{"compound": "Ge3Si2O(PO4)6", "space_group": "P-31c", "system": "p-type transport", "method": "HSE06", "remark": "The holes are so heavy that they may hop rather than move in bands, which the calculation assumes", "thermopower S with 1e+18 carriers/cm³ at 900 K [μV/K]": 815, "thermopower S with 1e+19 carriers/cm³ at 900 K [μV/K]": 617, "thermopower S with 1e+20 carriers/cm³ at 900 K [μV/K]": 418, "thermopower S with 1e+21 carriers/cm³ at 900 K [μV/K]": 220}